Simulation summary

Within LDA, In$_{4}$NP$_{2}$Sb (space group P-4m2, tetragonal) is found to have a V/N of 24 Å3/atom. TiIrAl$_{3}$ (space group P3m1, trigonal) was studied in PET-MAD-S 1.6 (machine-learned potential), where its Hill shear modulus equals 51.95 GPa, its Hill-averaged Young's modulus equals 136.2 GPa, its elastic stiffness coefficient c$_{11}$ equals 189.5 GPa, its elastic stiffness coefficient c$_{12}$ equals 104.7 GPa, its elastic stiffness coefficient c$_{13}$ equals 62.91 GPa and its elastic stiffness coefficient c$_{33}$ equals 242.4 GPa.